According to r2SCAN, HfW2O6 (space group P2_1/c, no. 14) has a crystal density of 10.32 g/cm³, an energy relative to the most stable decomposition products of 21 meV/atom, an E_coh of 7.02 eV atom⁻¹ and a DOS at EF of 0.09 per eV per atom.
At the G0W0 with spin-orbit coupling level, NaBiO2 (space group C2/c, no. 15) shows a calculated band gap of 2.55 eV.